First-principles data

* CdMgS2 (space group R-3m): DFT-r2SCAN mean net atomic charge of Mg from Bader analysis 1.71 e, mean net atomic charge of Cd from Bader analysis 1.04 e, mean net atomic charge of S from Bader analysis -1.37 e
* Al6AgCa2 (space group C2/m): DFT-r2SCAN 4d-projected electron count per Ag site in the occupied bands 9.7, band center ε_4d − EF of occupied Ag states -5.78 eV, 3p-projected electron count per Al site in the occupied bands 2.4, band center ε_3p − EF of occupied Al states -3.20 eV
* SnInRh3Se2 (space group R-3m): DFT-r2SCAN orbital-resolved DOS at EF for Rh 4d (eV⁻¹ per Rh atom) 0.27, orbital-resolved DOS at EF for In 5s (eV⁻¹ per In atom) 0.047, orbital-resolved DOS at EF for In 5p (eV⁻¹ per In atom) 0.099, orbital-resolved DOS at EF for Sn 5s (eV⁻¹ per Sn atom) 0.12, orbital-resolved DOS at EF for Sn 5p (eV⁻¹ per Sn atom) 0.053, orbital-resolved DOS at EF for Se 4p (eV⁻¹ per Se atom) 0.11
* IrMn2Sc3Ge3 (space group Amm2): DFT-r2SCAN rigidity modulus 72.4 GPa, modulus of elasticity 178 GPa, Poisson's ratio σ 0.23, calculated density 7.10 g/cc, bulk modulus 110 GPa, universal anisotropy index A^U 0.09
* CoFeBaP2 (space group I-4m2): DFT-r2SCAN net magnetic moment μ 0.00 μ_B/atom
* AlFeIr2 (space group P4/mmm): DFT-r2SCAN average interband contribution to Im(ε) in the 800–2500 nm range 17
* Au4HfY (space group P4/mmm): DFT-r2SCAN imaginary part of the interband dielectric function at 0.5 eV 16, imaginary part of the interband dielectric function at 0.75 eV 13, imaginary part of the interband dielectric function at 1 eV 15, imaginary part of the interband dielectric function at 1.25 eV 22, imaginary part of the interband dielectric function at 1.5 eV 20, imaginary part of the interband dielectric function at 2 eV 21
* Mn4CeS8 (space group R-3m): DFT-r2SCAN ρλ along the worst axis 75.0 ×10⁻¹⁶ Ω m², current spin polarisation P -64 %
* Au4LaCa3 (space group Im-3m): DFT-r2SCAN average volume of calcium atoms by Bader partitioning 13.9 Å³, average volume of lanthanum atoms by Bader partitioning 22.0 Å³, average volume of gold atoms by Bader partitioning 32.7 Å³
* MnTi5S10 (space group P-3m1): r2SCAN+rVV10 magnetization 0.12 T, spin polarization at EF -57 %
* Sn4Au3Sr2Ge (space group P-4m2): DFT-r2SCAN DOS at EF with SOC 0.30 per eV per atom
* CuSr2Si3 (space group Fmmm): DFT-r2SCAN average volume of strontium atoms by Bader partitioning 19.4 Å³, average volume of copper atoms by Bader partitioning 20.3 Å³, average volume of silicon atoms by Bader partitioning 25.5 Å³